{"compound": "polar-face SiO2/4H-SiC structure with one Si atom near the interface replaced by C", "system": "4H-SiC(000-1)/a-SiO2, C face, interface 2, 5.2 Å into a-SiO2, site coordinated by 4 O", "method": "DFT-HSE06", "remark": "one site in one model", "net spin magnetic moment in charge state -2 [μB]": 0.00, "shortest bond distance from the C atom, to a neighbouring O, charge state -2 [Å]": 1.296, "IAO atomic charge of C for the defect in charge state -2 [e]": 0.20}
{"compound": "As-site vacancy near the interface of Al2O3 atop As-terminated In0.5Ga0.5As(001)", "system": "6.8 Å into the In0.5Ga0.5As from interface 1, the upper As-terminated (001) face of In0.5Ga0.5As against Al2O3, site bonded to 2 Ga + 2 In", "method": "DFT-HSE06", "remark": "one site in one model", "net spin magnetic moment in charge state -2 [μB]": 1, "shortest Ga-In internuclear distance across the vacancy with the defect in charge state -2 [Å]": 2.73, "Hirshfeld spin moment of the Ga atom carrying the most spin, charge state -2 [μB]": 0.19}